| crystal | symmetry | case | functional | remark | result |
|---|---|---|---|---|---|
| ZnAlNO | Pca21 | nitrogen-site carbon (CN), site fraction 1/8 | HSE06 hybrid DFT | - | substitution energy 4.7 eV |
| Ti4IrRh | P4/mmm | neutral titanium vacancy (VTi) (next to 1 Ir, 4 Rh and 9 Ti), 24-atom supercell, referenced to the pure elements | rSCAN | doubtful: it includes the strain energy of another functional's geometry | formation energy 3.4 eV |
| (1 0 0) AgPb2ClBr4 surface | C2/m | 11.9-Å-thick slab | MS1 | - | ionization potential 6.5 eV |
| In5GaSb6 | P1 | neutral indium vacancy (VIn) (site 1 of 3), 36-atom supercell, referenced to the pure elements | PET-OMat-S (machine-learned potential) | - | formation energy 2.0 eV |
| Ti2W2AlC3 | P63mc | - | PET-MAD-S 1.6 (machine-learned potential) | - | elastic constant C44 154.4 GPa; Poisson's ratio (Hill average) 0.237 |
| β-TeO3 | - | tellurium-site ruthenium (RuTe), site fraction 1/8 | DFT (PBEsol) | - | net spin moment of the cell 2.001 μB; largest spin moment on one atom 1.058 μB |
| MgMo2Si2 | P4/mbm | - | r2SCAN-L | - | density of states within about 0.4 eV of the Fermi level 0.222 states/eV per atom |
| (0 0 1) LaPb surface | I41/amd | 5.5-Å-thick slab | DFT (PBEsol) | - | density of states within about 0.2 eV of the Fermi level 1.200 states/eV per atom |
| BaPtZn | P63/mmc | - | PET-MAD-S 1.6 (machine-learned potential) | - | bulk modulus 56 GPa |
| MgLuAlO4 | R3m | neutral oxygen vacancy (VO) (next to 1 Al and 3 Mg), 28-atom simulation cell | HSE06 hybrid DFT | - | theoretical widest gap near the Fermi level 3.114 eV; theoretical gap between filled and empty levels 3.114 eV |
| Pd2Zn5 | - | film with its surfaces parallel to the (100) planes, around 13 Å in thickness | GAM | - | work function 4.2 eV |
| Rb2MgCl2Br2 | I4/mmm | neutral bromine vacancy (VBr), 35-atom supercell, referenced to the pure elements | HSE06 hybrid DFT | doubtful: it includes the strain energy of another functional's geometry | formation energy 4.2 eV |
| (0 0 1) TiCu4 surface | Pnma | 12.8-Å-thick slab | HSE06 hybrid DFT | - | theoretical band gap 0.0 eV |
| Zr2In | C2/m | - | MACE-MPA-0 (machine-learned potential) | - | lowest optical phonon at the zone centre (negative if imaginary) 79.84 cm⁻¹ |
| (1 1 0) VCr8 surface | I4/mmm | 12.0-Å-thick slab | HSE12s | doubtful: it includes the strain energy of another functional's geometry | surface energy 3.9 J/m2 |
| (0 1 0) Ta2Nb3Ru surface | Cmmm | 20.4-Å-thick slab | r2SCAN meta-GGA | - | surface energy 2.5 J/m2 |
| Pt2Cu | - | film with its surfaces parallel to the (001) planes, t ≈ 11 Å, outermost Pt atoms replaced with Pd | DFT (PBEsol) | - | mean distance to the nearest neighbour 2.602 Å; height between the outermost atoms 9.052 Å; distance from a replaced site to the nearest atom of the rest of the film 2.587 Å |
| AgGaSTe | I212121 | - | r2SCAN meta-GGA | - | lattice constant a 5.862 Å; lattice constant b 6.287 Å; lattice constant c 11.16 Å |
| (10-10) NaICl2 surface | P63/mmc | 11.4-Å-thick slab | vdW-DF3-opt2 | - | ionization potential 6.2 eV |
| Zr2Ir2NiCuAl2 | P-4m2 | - | r2SCAN meta-GGA | - | lattice constant a 4.419 Å; lattice constant c 6.281 Å |
| TeO2 | Fdd2 | (100) surface, 9.7 Å film | HSE06 hybrid DFT | - | electron affinity 3.2 eV |
| Zr3Ru4Ga | R-3m | Sn substituting for Ga, 1 in 4 | DFT (PBEsol) | - | density of states within about 0.4 eV of the Fermi level 0.368 states/eV per atom |
| Ca4LaY3Te7S | C2/m | middle pair | r2SCAN meta-GGA | - | shortest distance between the two S atoms 6.020 Å |
| Ag3Hg2In3Te8 | P-4 | - | HSE06 hybrid DFT | - | volume 34 Å³/atom |